Computed values

## a C vacancy near the interface of SiO2 on the polar faces of 4H-SiC (model 3), 3.2 Å into the 4H-SiC from interface 2, the C face, (000-1), of 4H-SiC against SiO2, at a site bonded to 4 Si
HISS results
remark: one site in one model; includes a wider rearrangement of the stack; the carrier is trapped on other atoms nearby; involves a charge that breaks a bond of the interface's own; the same calculation in HSE06 missed its lab check
thermodynamic charge-state transition energy (0/-2) measured from the valence band top of 4H-SiC: 3.20 eV